Simulation summary

- theta-Al₂O₃ in C2/m, #12, missing Al atom (V(Al)), charge +2, spin 3/2, on the Al site with 4 O at a mean 1.77 Å, about C1 symmetry, nucleus: Al with 6 O at 1.78 to 2.10 Å, part of the defect, 3.49 Å from the atom with the most spin: HSE06 hybrid DFT (remark: a lower, rearranged state exists; the state is in doubt; the ground state is unsure) ²⁷Al nuclear quadrupole coupling constant (NQCC) -10.2 MHz, asymmetry parameter of the electric-field-gradient (EFG) tensor 0.89, spin density integrated over the atom's Voronoi cell -0.011 electrons, integrated s spin density inside the atomic PAW sphere -0.004 electrons, PAW-sphere p spin population of the atom -0.006 electrons, d contribution to the site's PAW-sphere spin magnetisation -0.002 electrons
- InGaZnO₄ with an amorphous structure, H atom (neighbours Ga at 1.54 Å (which has 4 O); nearest O at 2.46 and 2.53 Å) at interstitial H (charge -1; as H on metal; nearest metals Ga at 1.5 Å, Zn at 2.3 Å, Ga at 2.5 Å, Ga at 2.9 Å and Zn at 3.0 Å): r2SCAN meta-GGA (remark: such values missed their lab check, which had only other elements; a learned potential made the glass; the structure isn't a minimum in HSE06; usually not the lowest form at this charge) ²H C_Q 0.079 MHz, EFG tensor asymmetry 0.06
- anatase TiO2 with 4 Sc for Ti and 4 Sb for Ti in 8 formula units, lowest arrangement found, stress-free: HSE06 on r²SCAN+rVV10 geometries (remark: the same calculation in r2SCAN+rVV10 missed its lab check; these methods wrongly put other TiO2 phases below rutile) E − E_rutile 89.9 meV per formula unit
- gas-phase dissociation GeMe3 → GeMe2 + CH3: r²SCAN-D4//ωB97X-D3(BJ) (remark: not checked against measurements; a structure keeps a stray imaginary mode) D_0 2.06 eV
- a-InGaZnO (In:Ga:Zn = 2:1:1), O atom (bonded to 1 In and 2 Ga at 1.82 to 2.14 Å), pristine structure from quench run 4: LAK on r²SCAN geometries (remark: such values missed their lab check; a learned potential made the glass) C_Q (e²qQ/h) of ¹⁷O 5.41 MHz
- loss of one H atom from adsorbed Si₂H₆ to the Mo(110) surface, leaving SiH₃SiH₂* and H*, at a N(CH₃)₂ precoverage of 2.7 per nm², cell cross-section 1.12 nm^2: harmonic transition-state theory on rev-vdW-DF2 (remark: this method missed its lab check on clean surfaces' barriers; the layer rearranges into a higher form than its reference, and a lower one may exist; an adsorbate has partly split; an adsorbed state may be short-lived; no saddle was found on the path; may be too fast, as any rise to the separated fragments isn't counted; a reactant or product has no intact minimum; further bonds break past the saddle) log10 of the reverse rate coefficient in s⁻¹ per surface site at 300 °C, for unit coverages of the reacting species -16.6
- dried non-crystalline SiO₂ with strained, surface-exposed Si and free OH at an areal density of 1.4 nm⁻², C atom (bonded to 3 H and N; C-N 1.50 Å) of intact adsorbed Hf(NEtMe)4, coverage = 0.69/nm2: HSE06 ΔSCF on r²SCAN+rVV10 geometries (remark: its lab check passed, but had no case like this; one small patch, and a learned potential made the glass; the surface is metastable, as it has a lower form; at best metastable, as a reacted form is lower) EB(C 1s) (adsorbate-free surface E_vac = 0, calibrated to one experimental line) 291.68 eV
- tBuOH adsorbed on bare cubic TaN(100), distorted, coverage 0.65 per nm², intact: rev-vdW-DF2 (remark: the same calculation in r2SCAN+rVV10 missed its lab check; the thin slab distorts; the surface is metastable, as it has a lower form) energy of adsorption, negative when adsorption is favorable -1.13 eV
- beta-Si₃N₄ in P6₃/m, #176, vacancy–H complex (V(N)–Hᵢ), charge +1, spin 1/2, on the N site with 3 Si at a mean 1.73 Å, about Cs symmetry, nucleus: Si with 1 H at 1.54 Å and 3 N at 1.70 to 1.71 Å, 3.38 Å from the atom with the most spin: PBEsol on HSE06 geometries (remark: this charge is never the stable one) spin density integrated over the atom's Voronoi cell 0.081 electrons
- amorphous HfO₂ with 6.7×10¹⁴ OH/cm², reaction O-H* + HfCl4 → O-HfCl3* + HCl at a full inhibitor layer of aniline (bound by aniline + OH* → C6H6N* + H2O; 4.2 per nm²), 10 Pa gas pressure, 1.19 nm² cell: transition-state theory on ωB97M-V//r²SCAN+rVV10 (remark: not checked against measurements; one patch of a glass that a learned potential made; with estimated vibrations) Arrhenius activation energy Ea with the adsorbed state as initial state, T = 250 °C 0.94 eV, log10 of the rate constant from the adsorbed state in s⁻¹ at 250 °C 4.1, decadic logarithm of the reverse reaction rate constant, k in s⁻¹, at 250 °C -1.6, Arrhenius desorption energy E_des of the gaseous product, T = 250 °C 0.17 eV, log10 of the desorption rate constant of the gaseous product in s⁻¹ at 250 °C 12.6, base-10 logarithm of the reactive sticking coefficient, 250 °C -8.0
- ZnO (P63mc) with Se on 6.25% of the O sites (2.6×10²¹ cm⁻³), periodic array of neutral dopants, at the undoped r2SCAN lattice, no spin-orbit coupling: r2SCAN meta-GGA (remark: not checked against measurements) number of itinerant carriers in the host bands per dopant 0.00
- Y₄PdGa₁₂ in Im-3m, #229, at the r2SCAN equilibrium geometry: DFT (PBEsol) ⟨vF⟩ 6.58 ×10⁵ m/s
- the aqueous equilibrium [Zn(H2O)6]²⁺ + CH4N2O ⇌ [Zn(CH4N2O)(H2O)5]²⁺ + H2O, ligand, in any protonation state: urea: ωB97M-V/C-PCM//B3LYP-D4 with no outer waters (remark: the same calculation in ωB97M-V/SMD missed its lab check) log₁₀ K_bind (25 °C) 1.3
- Ti(N(CH3)2)4 adsorbed on Si-terminated TiSi(210) (axes b < c < a): RPBE//rev-vdW-DF2 (remark: the same calculation in rev-vdW-DF2 missed its lab check; some starts fell apart, so it may be short-lived) Ead (negative = bound) 0.63 eV, reaction energy to form it from solid titanium and gaseous CH₄, NH₃ and H₂ 8.36 eV
- gaseous Ir(NH2)2⁺, triplet, cation of: diamidoiridium: ωB97X-D3(BJ) (remark: a ground state's spin is unsure) ZPE correction 1.446 eV, lowest normal-mode frequency (harmonic) 171 cm-1, highest harmonic frequency ω_max 3597 cm-1
- Mg-doped wurtzite ZnO with Mg on 50% of cation sites, (0001) epitaxial film, +1% biaxial strain, alloy modeled by one Zn₂₄Mg₂₄O₄₈ SQS, polarization reversal of 48 formula units along the lowest path found without constraints: r²SCAN+rVV10 (remark: not checked against measurements) polarisation switching barrier 53.5 meV per formula unit
- Ta₂Si in I4/mcm, #140, complex of one Si atom on an Ta site and one Ta vacancy: r2SCAN meta-GGA (remark: this method missed its lab check on diffusion in compounds; a lower path may exist) migration barrier in the basal plane 3.75 eV, basal-plane diffusion activation energy Q, E_f + Em, stoichiometric composition at 300 °C 8.48 eV, activation energy for basal migration, measured from the lowest-lying metastable configuration on the path 3.21 eV, activation energy for migration along [001] 3.36 eV, activation enthalpy for diffusion parallel to c, ΔHf + ΔHm, at stoichiometry and 300 °C 8.08 eV, migration energy along c, referenced to the lowest-energy metastable state on the migration path 2.98 eV
- H interstitial near the interface of pseudomorphic Al₀.₅Ga₀.₅N with GaN(0001), 2.4 Å into the Al0.5Ga0.5N from interface 1, the Ga face, (0001), of GaN against Al0.5Ga0.5N, bonded to 1 N at charge +1, bonded to 2 Al + 1 Ga at charge -1: HISS (remark: one site in one model; a metastable level in HSE06; the same calculation in HSE06 missed its lab check) Et − Ev (0/-1), GaN 2.27 eV
- hydrolytic cleavage of the silicon–carbon bond in Si(OH)₃-CH₂SiH₃ (a molecular model for SiC or SiCO) by H₃O⁺ in aqueous acid, 1 further explicit water, etchant at 1 mol/L, an alternative to the lowest path found, direct path with no adduct: ωB97M-V/C-PCM//B3LYP-D4 (remark: this method missed its lab check; with so few waters the separated reactants lie too high, so the etchant seems too reactive) overall free-energy barrier ΔG‡ (25 °C, largest climb from the reactants or any earlier minimum) 143.1 kJ mol⁻¹
- Si (Fd-3m) with Te on 3.12% of the Si sites (1.5×10²¹ cm⁻³), periodic array of neutral dopants, at the undoped r2SCAN lattice, no spin-orbit coupling: HSE06 on r²SCAN geometries (remark: this method missed its lab check) computed bandgap shift upon doping, measured between the host-like band edges -0.225 eV
- the reaction Ru(tmm)(CO)3* → Ru(CH2C(CH)CH2)(CO)3* + H* on Ru(0001) precovered with 10.1 H per nm², 1.59 nm² cell, tmm: trimethylenemethane: rev-vdW-DF2 (remark: the search may have missed a lower arrangement of the layer) C–H distance in the transition state, breaking bond 1.57 Å, ν_imag of the transition state (magnitude, slab frozen) 793 cm-1, net adsorbate charge at the transition state from Bader analysis -0.71 e, zero-point energy correction to the forward activation energy -0.16 eV
- B at an interstitial site in the Σ3(111)[1-10] symmetric tilt grain boundary of bcc W, GB doped with 1 B per 0.17 nm², tension along z (GB normal) at 0 K, εxx = εyy = 0, 30-site bicrystal, min. width 4.5 Å, inter-GB distance 14 Å, εzz referred to the undoped bicrystal length, σzz > 0 for tension: DFT (PBEsol) normal stress under 18% tensile strain 42.8 GPa, normal stress under 19.5% tensile strain 44.2 GPa, normal stress under 20.25% tensile strain 31.9 GPa
- two H sitting in one O vacancy of amorphous In₂O₃, per-site values, averaged: HSE06 hybrid DFT (remark: a learned potential made the glass; not checked against measurements) reaction energy of H₂ gas with the vacancy to fill it, per H atom, charge 0 empty and 0 filled, Fermi level at the conduction band edge (CBM), negative if favorable 0.49 eV, reaction energy of H₂ gas with the vacancy to fill it, per H atom, charge +2 empty and 0 filled, Fermi level at the conduction band edge (CBM), negative if favorable 1.01 eV
- reaction SiClOCH(CH2N(CH3)2)(CH3)* → SiOCH(CH2N(CH3)2)(CH3)* + Cl* on Ni/Si-terminated NiSi(010) (axes b < a < c): harmonic transition-state theory on r²SCAN+rVV10//rev-vdW-DF2 (remark: the same calculation in rev-vdW-DF2 missed its lab check on barriers; the surface itself rearranges) log10 of the forward rate constant in s⁻¹ at 200 °C 7.9, log10 of the forward rate constant in s⁻¹ at 300 °C 8.7, log10 of the forward rate constant in s⁻¹ at 400 °C 9.3, log10 of the reverse rate coefficient in s⁻¹ per surface site at 300 °C, for unit coverages of the reacting species 7.0
- the reaction AlH(N(CH3)3)* → Al(N(CH3)3)* + H* on Al-terminated Al3Ti(110): r²SCAN+rVV10//rev-vdW-DF2 (remark: the same calculation in rev-vdW-DF2 missed its lab check; the saddle has no imaginary mode on a rigid slab) activation energy (Ea) relative to the adsorbed reactant state 0.58 eV
- rock-salt TiN, substitutional Re impurity at the Ti site (Re(Ti)): DFT (PBEsol) (remark: not checked against measurements) formation energy change ΔE_form for a -1.5% hydrostatic change in cell volume 20 meV, formation energy change ΔE_form for a +1.5% hydrostatic change in cell volume -17 meV, E_f(ε) − E_f(0) for biaxial strain ε = -2% in the (001) plane 48 meV, E_f(ε) − E_f(0) for biaxial strain ε = +2% in the (001) plane -37 meV, formation energy relative to the unstrained crystal at -1% strain under [100] uniaxial stress 9 meV, formation energy relative to the unstrained crystal at +1% strain under [100] uniaxial stress -10 meV
- SiCl* + * → Cl* + Si* on Si-terminated tetragonal MoSi₂(112), with * a surface site: optB88-vdW//rev-vdW-DF2 (remark: the same calculation in rev-vdW-DF2 missed its lab check; the surface itself rearranges; the saddle has no imaginary mode on a rigid slab; the saddle is mainly another motion than the bond's breaking) activation energy (Ea) relative to the adsorbed reactant state 0.23 eV
- gaseous Nb(NtBu)(OEt)3: PBE0-D3(BJ) μ 1.93 D, energy of the highest-lying occupied molecular orbital -7.08 eV, computed HOMO–LUMO gap 6.77 eV, vibrational zero-point energy 886.0 kJ mol⁻¹, standard molar entropy at 298 K 638 J/(mol K), strongest IR band position (harmonic) 1152 cm-1
- fluorine-on-oxygen substitutional defect in amorphous indium-gallium-zinc oxide (In:Ga:Zn molar ratio of 3:1:1), on O site, pre-defect bond distances 2.00 Å to Ga and 2.19/2.32/2.34 Å to In: HISS (remark: a learned potential made the glass; not checked against measurements; one site in one model) reaction energy for filling the oxygen vacancy with ½F₂ (charge state 0 → +1, Fermi level at the CBM, negative if favorable) -5.79 eV, reaction energy for filling the oxygen vacancy with ½F₂ (charge state +2 → +1, Fermi level at the CBM, negative if favorable) -5.57 eV
- monoclinic (P21/c) ZrO2 with Sc on 6.25% of the cation sites and compensating vacancies on 1.56% of the O sites, clamped to the polar phase's (001) plane at -3% biaxial strain, in its own lowest orientation, one quasi-random Zr30Sc2O63 cell: HSE06 on r²SCAN+rVV10 geometries (remark: not checked against measurements) highest occupied level relative to that of the polar Pca2_1 film, aligned at the anions -0.19 eV, CBM relative to the polar Pca21 film's CBM, anion-aligned 0.01 eV
- diffusion of the Si self-interstitial along the coincidence interface of tetragonal MoSi2(110) with N-terminated WC-type TaN(0001), 4:9 coincidence cell, rotation angle 0.1°, TaN strained by 2.8% and 2.5%: RPBE (remark: the same calculation in r2SCAN missed its lab check; an idealized interface) energy barrier to migration along [-111] 1.13 eV, migration activation energy in-plane, at right angles to [-111] 1.13 eV, excess migration barrier over bulk for the easiest direction 0.74 eV, migration barrier in the easiest direction minus the bulk's, plus the segregation energy -5.19 eV
- Zr interstitial within a freestanding 1T-ZrSe₂ monolayer: r²SCAN+rVV10 + SOC (remark: a shallow level, mostly set by the cell's size; depends on the cell's size; the same atoms are lower as another defect; such values missed their lab check) (+/0) CTL above the VBM 0.56 eV, (+/0) CTL below the CBM 0.13 eV, charge-state transition energy E(+1/0) on the absolute vacuum scale -5.27 eV